DFT results

- ordered Al1.5In0.5Se5 (P1, no. 1): HSE06+D3 energy of mixing from In2Se5 and Al2Se5 in the Cc structure 7.539 meV/atom